First-principles data

## substitutional Zn on an Al site near the amorphous Al₂O₃/amorphous InGaZnO₄ interface, 0.0 Å from interface 1 in a-InGaZnO₄, coordinated by 5 O
HSE06 hybrid DFT results
remark: one site in one model; shallow levels aren't counted
stable charge state q at E_F = E_V (amorphous InGaZnO₄): 1 e
defect charge state with the Fermi level at the conduction band edge of amorphous InGaZnO₄: -1 e

## C on O's site with added H near the interface of amorphous SiO2 on amorphous InGaZnO4, 2.5 Å into the amorphous InGaZnO4 from interface 2
HISS results
remark: one site in one model; shallow levels aren't counted; the passivant doesn't stay bonded at the defect; includes a wider rearrangement of the stack
stable charge state q at E_F = E_V (amorphous InGaZnO₄): 7 e
defect charge state with the Fermi level at the conduction band edge of amorphous InGaZnO₄: -1 e